## RbNaCeBr6 [P-31c]
r2SCAN+rVV10 shifted to the HSE06 gap results
computed absorption onset energy minus bandgap: 0.15 eV
direct-transition absorption onset at α = 10 × 10⁴ cm⁻¹: 2.87 eV
α_direct at λ = 589 nm: 0.00 per μm
ideal PCE at 0.5 μm absorber thickness (direct transitions only): 6.6 %